Crystal	Symmetry	Case	Theory	Remark	Result
gas-phase dissociative electron attachment e⁻ + SiH3(CH2Ph) → SiH2(CH2Ph)⁻ + H	-	-	CCSD(T)//ωB97X-D3(BJ)	not checked against measurements	thermochemical onset at 0 K 2.42 eV
GaN(0001) surface terminated by OH on three quarters of the top Ga and by H2O on the remaining quarter	-	reaction O-H* + SiMe3(NMe2) → O-SiMe3* + HNMe2 (SiMe3(NMe2) = (dimethylamino)trimethylsilane), in-plane cell area 1.05 nm², pressure of the gas 10 Pa	transition-state theory on optB88-vdW//r2SCAN+rVV10	r2SCAN+rVV10 missed its lab check on sticking probabilities; the polar slab has an unscreened field; the saddle may be that of another motion; the slab has a lower form; with estimated vibrations	log10 of the surface reaction rate constant relative to the adsorbed state, k in s⁻¹, T = 250 °C -5.0
amorphous GaZnO_x (Ga/Zn = 1/1)	-	O vacancy (charge +1; the missing O was bonded to 2 Ga and 1 Zn; nearest metals Ga at 1.8 Å, Zn at 2.1 Å, Ga at 2.6 Å, Zn at 3.2 Å and Ga at 3.5 Å)	r2SCAN	not checked against measurements; a learned potential made the glass; this form is never the stable one in HSE06	second-moment width √M_2 of the full In, Ga and H ESR hyperfine envelope 90.9 mT; RMS field spread σ_B of the whole In, Ga and H EPR hyperfine pattern about its center of gravity (largest single-nucleus contribution excluded) 4.1 mT; normalized participation ratio of the spin density (~160-atom cell) 0.033
gaseous HfCpCl2	-	name: dichloro(cyclopentadienyl)hafnium	ωB97M-V//ωB97X-D3(BJ)	-	ΔE for cation relaxation from the neutral equilibrium structure -0.10 eV
CH3CH2CH2CH3* → CH3CH2CH2CH2* + H* on Al/Ni-terminated NiAl(110)	-	-	harmonic transition-state theory on RPBE//rev-vdW-DF2	-	lg(k_rev/s⁻¹) at 300 °C, site-normalised, unit coverages 9.0; log10 of the fraction of gas-phase collisions with the surface that lead to reaction at 300 °C -18.8
gas-phase reaction SiCl(NH2)3 → Si(NH2)3 + Cl	-	-	a collision-limit estimate on CCSD(T)//PBE0-D3(BJ)	not checked against measurements	upper bound on log10(k∞/s⁻¹) at 200 °C -37.3; upper bound on log10(k∞/s⁻¹) at 300 °C -27.8; upper bound on log10(k∞/s⁻¹) at 400 °C -21.2
reaction Ru(tmm)(CO)3* → Ru(CH2C(CH)CH2)(CO)3* + H* on Ru(0001) precovered with 10.1 O per nm²	-	1.59 nm² cell, tmm: trimethylenemethane	optB88-vdW//rev-vdW-DF2	the same calculation in rev-vdW-DF2 missed its lab check on clean surfaces' barriers	reaction barrier measured from the adsorbed reactant 1.04 eV; apparent activation energy relative to the gas-phase reactant -0.40 eV; change in transition-state energy from the clean surface, with both energies relative to the gas 2.33 eV
Ta2N	#162	O(i) migration	PBEsol on rescaled r2SCAN geometries	not checked against measurements	diffusion barrier in the (001) plane without zero-point correction 1.44 eV; diffusion barrier in the (001) plane with r2SCAN zero-point correction 1.43 eV
α-cristobalite SiO2(101) surface with 4.9 NH2 groups per nm²	-	reaction N-H* + RuO4 → N-RuO3(OH)*, in-plane cell area 1.63 nm², pressure of the gas 10 Pa	transition-state theory on optB88-vdW//r2SCAN+rVV10	r2SCAN+rVV10 missed its lab check on sticking probabilities; the product can fall back, so it assumes a further step that takes 1 s; the slab has a lower form; the surface is metastable, as it has a lower form	log10 of the net turnover frequency in s⁻¹ at 150 °C, neglecting competing reactions -17.5; log10 of the net turnover frequency in s⁻¹ at 250 °C, neglecting competing reactions -16.7; log10 of the net turnover frequency in s⁻¹ at 350 °C, neglecting competing reactions -16.1; log10 of the net turnover frequency in s⁻¹ at 450 °C, neglecting competing reactions -15.6
gas-phase ligand exchange Al(CH3CH(CH3)O)(CH3)2 + SiH3N(CH3)2 → Al(CH3CH(CH3)O)(N(CH3)2)(CH3) + SiH3CH3	-	-	PBE0-D3(BJ)//ωB97X-D3(BJ)	not checked against measurements	ΔH‡(298 K) relative to separated reactants on the singlet surface 1.9 kJ mol⁻¹
hexagonal wurtzite AlN containing scandium on 41.7% of cation sites, arranged as whole columns along [0001]	-	Al28Sc20N48 supercell, cell shape and volume relaxed to zero stress	PBEsol	the same calculation in r2SCAN+rVV10 missed its lab check	basal-plane high-frequency permittivity ε_∞,11, 3 ∥ c 5.63; high-frequency relative permittivity ε_∞ along c 5.95
wurtzite AlN with Er on 33.3% of the cation sites	-	stress-free, one quasi-random Al32Er16N48 cell	LDA	the same calculation in r2SCAN+rVV10 missed its lab check	square of the thickness-mode electromechanical coupling factor k_t 16.5 %